formula, symmetry, system, method, remark, result
Cu2ZnTiSe4, I-42m, -, SCAN, -, direction-averaged hole mass m_h (harmonic mean) 1.505 m0
SrMgOS, #160, under 16 GPa pressure, PBE, -, direction-averaged hole mass m_h (harmonic mean) 0.621 m0
ordered Ga0.25Al0.75N, #156, -, PW91, -, direction-averaged hole mass m_h (harmonic mean) 0.697 m0
TiSnS4, #164, "+2.4% biaxial strain in (0001), no Poisson relaxation", TPSS, -, direction-averaged hole mass m_h (harmonic mean) 0.724 m0
Ba2YInSe5, Cmc21, +1.5% biaxial strain in the (001) plane, PBEsol, -, direction-averaged hole mass m_h (harmonic mean) 0.515 m0; energy relative to the unstrained structure 2.328 meV per atom; mean in-plane stress σ_∥ (positive = tensile) 0.908 GPa
Zn2SSe, P3m1, +1% biaxial strain in the (11-20) plane, PBEsol, -, direction-averaged hole mass m_h (harmonic mean) 0.335 m0; energy relative to the unstrained structure 1.363 meV per atom; mean in-plane stress σ_∥ (positive = tensile) 1.266 GPa
CaZnO2, #160, "38% unlike-species pairs, R3m ordering", r2SCAN, doubtful, direction-averaged hole mass m_h (harmonic mean) 1.277 m0
ordered Ge0.125Si0.875, #38, "+1% biaxial strain in (100), no Poisson relaxation", LDA, -, direction-averaged hole mass m_h (harmonic mean) 0.202 m0; energy relative to the unstrained structure 2.893 meV per atom; mean in-plane stress σ_∥ (positive = tensile) 2.276 GPa
BaB2C6, Amm2, -, r2SCAN, -, direction-averaged hole mass m_h (harmonic mean) 0.281 m0
Rb2TeCl3I3, R3m, on the lattice of Cs2TeCl3I3, PBEsol, doubtful, direction-averaged hole mass m_h (harmonic mean) 1.683 m0
Pb2BiTaO6, #38, -, PBEsol, -, direction-averaged hole mass m_h (harmonic mean) 0.593 m0
ordered MgSn0.5Si0.5N2, #82, "-3% biaxial strain in (001), no Poisson relaxation", PBEsol, -, direction-averaged hole mass m_h (harmonic mean) 1.121 m0; energy relative to the unstrained structure 24.64 meV per atom; mean in-plane stress σ_∥ (positive = tensile) -11.30 GPa
ordered Sn0.5Ge0.5O2, #13, (001) plane strained biaxially by +1%, SCAN, doubtful, direction-averaged hole mass m_h (harmonic mean) 3.760 m0
Na2SbNbO6, P4/mmm, -, SCAN, -, direction-averaged hole mass m_h (harmonic mean) 1.562 m0
GaAlInP3, #156, -, r2SCAN, -, direction-averaged hole mass m_h (harmonic mean) 0.283 m0
LuIn2GaO6, #146, -, r2SCAN, doubtful, direction-averaged hole mass m_h (harmonic mean) 4.035 m0
TlScSe2, R-3m, -, PBE, -, direction-averaged hole mass m_h (harmonic mean) 0.238 m0
ordered Sc0.5Al0.5N, #187, with the lattice vectors of InAlN2, PBEsol, -, direction-averaged hole mass m_h (harmonic mean) 0.310 m0
BaFe2TiO6, R3, -, r2SCAN, -, direction-averaged hole mass m_h (harmonic mean) 1.780 m0; highest spin moment of any atom 3.950 Bohr magnetons
ordered Mg0.75Zn0.25O, #221, shear strain of +1.5% between the [001] and [110] directions, PBE, doubtful, direction-averaged hole mass m_h (harmonic mean) 0.817 m0
ordered Ga0.5Al0.5P0.375As0.625, #6, uniaxially strained by +0.8% along [010], r2SCAN, -, direction-averaged hole mass m_h (harmonic mean) 0.275 m0
AlSc2Ga3N6, P3m1, "+2% uniaxial strain along [0001], other dimensions held", PBEsol, -, direction-averaged hole mass m_h (harmonic mean) 0.712 m0; energy relative to the unstrained structure 5.623 meV per atom; uniaxial tensile stress (negative in compression) 9.327 GPa
ordered Hf0.5Zr0.5Se2, #11, uniaxially strained by -3% along [100], PBE, -, direction-averaged hole mass m_h (harmonic mean) 0.291 m0; energy relative to the unstrained structure 5.084 meV per atom; uniaxial tensile stress (negative in compression) -2.236 GPa
MgTe3, #113, -, r2SCAN, doubtful, direction-averaged hole mass m_h (harmonic mean) 0.361 m0